Q: What does DFT-r2SCAN give for Mg6Pd10Cu (P-31m)?
A: The Pd 4d electron count per atom (filled states) is 9.6, the palladium 4d band centre (filled states only, Fermi level at zero) is -2.85 eV, the Cu 3d electron count per atom (filled states) is 9.8 and the copper 3d band centre (filled states only, Fermi level at zero) is -2.23 eV.